Computed values

PET-OMat-S (machine-learned potential) predicts that TiSnS4 (I-4, No. 82) (superlattice period 1 + 1) has an elastic Debye temperature of 166.5 K.

HSE gives BaSr2Mg (P4mm, No. 99) an elastic Debye temperature of 160.7 K.

SevenNet-l3i5 (machine-learned potential) gives YTaO4 (Cmc21) an elastic Debye temperature of 423.5 K.

HSE predicts that Mg2LiY (P4/mmm, No. 123) (superlattice period 1 + 1) has an elastic Debye temperature of 311.2 K.

PET-MAD-S 1.6 (machine-learned potential) gives PdAuSn8 (C222) (1 + 1 superlattice) an elastic Debye temperature of 172.5 K.

GGA-PBEsol gives ZnCdC2N4 (P-3m1, No. 164) (superlattice period 3 + 3) an elastic Debye temperature of 341.6 K.

EAM (force field) predicts that Ti6NiPt (Pm-3, No. 200) (superlattice period 1 + 1) has an elastic Debye temperature of 277.5 K.

GGA-PBEsol gives SrCaO2 (P-3m1, No. 164) (superlattice period 3 + 3) an elastic Debye temperature of 521.8 K.

PET-OMAD-S (machine-learned potential) predicts that Cu6TiIn (Pmm2, No. 25) (superlattice period 1 + 1) has an elastic Debye temperature of 303.4 K.

GGA-PBEsol predicts that RbKBa2P2 (P-4m2, No. 115) (superlattice period 1 + 1) has an elastic Debye temperature of 178.9 K.

PET-OMat-S (machine-learned potential) predicts that HfZrTiAlN (Amm2, No. 38) (superlattice period 1 + 1) has an elastic Debye temperature of 444.6 K.

PET-OMat-S (machine-learned potential) gives In4SbAs2P (Pm) (2 + 2 superlattice) an elastic Debye temperature of 226.1 K.